Simulation summary

With RPBE//r2SCAN+rVV10, we obtain for the reaction Zr* + 4 F* + 4 Sn(acac)2(g) → Zr vacancy + Zr(acac)4(g) + 4 SnF(acac)(g) at a top Zr atom (originally bonded to 6 F; already out on the surface, 6.4 Å from its lattice site) on fluorinated (-111) facet of m-ZrO2 carrying 18.0 F per square nanometre (reconstructed surface, 1.33 nm² cell) (remark: r2SCAN+rVV10 missed its lab check on which materials etch; the surface has many rebuilt forms, and lower ones may exist; the surface is metastable, as it has a lower form) an overall reaction energy per atom removed of 0.61 eV.